{"formula": "CrP4", "sg": "C2/c", "case": "(001) surface, ending in 2 P over Cr, from the bulk band edges", "xc": "HSE06", "ionization potential (IP) [eV]": 5.28}
{"formula": "trigonal ordered MgSe0.5S0.5 (10-10) surface", "sg": "P3m1", "case": "MgSe-terminated, with MgS beneath, from the bulk band edges", "xc": "HSE06", "ionization potential (IP) [eV]": 7.15}
{"formula": "MgHg4S5", "sg": "P3m1", "case": "(10-10) surface, ending in Hg5S5 over Mg2Hg3S5, from the bulk band edges", "xc": "r²SCAN+rVV10", "ionization potential (IP) [eV]": 5.87}
{"formula": "BeGeAs2", "sg": "I-42d", "case": "(110) surface, ending in As over BeGe, from the bulk band edges", "xc": "HSE06", "ionization potential (IP) [eV]": 5.36}